Calculated properties

Within PBE0-D3(BJ), gaseous [Be(OEt)2]2 is found to have a shortest centre–ligand Be–O bond length of 1.451 Å, a d$_{max}$(Be-O), center to ligand of 1.578 Å, an intrinsic atomic orbital charge on the central Be of 1.62 e, a q(Be) of the central atom from Bader analysis of 1.73 e and a spacing between the two central atoms of 2.201 Å.

gaseous Be(OH)2⁺ (doublet, cation of: dihydroxoberyllium) was studied in ωB97X-D3(BJ), where its shortest centre–ligand Be–O bond distance equals 1.357 Å, its largest Be–O separation between centre and ligand equals 1.581 Å and its θ(O–Be–O) equals 176 deg.